Computed values

Compound, Case, Functional, Remark, "Vertical trap level above EV of Si0.75Ge0.25, charge state -1 → 0 [eV]", Lattice relaxation energy following the vertical -1 → 0 transition [eV], Configuration coordinate displacement ΔQ for the 0/-1 transition [amu^½ Å]
near-interface Si vacancy in SiO2/Si0.75Ge0.25(110) with the Si0.75Ge0.25 strained to match Si, "z = 2.9 Å into Si0.75Ge0.25, with z = 0 at interface 1, site surrounded by 2 Ge and 2 Si nearest neighbours", HSE06, one site in one model; a metastable level; includes a wider rearrangement of the stack; the carrier is trapped on other atoms nearby; its rebonding leaves an atom further out short of a bond; not converged with the cell's size; this method missed its lab check; includes rebonding, 0.45, 0.34, 18.8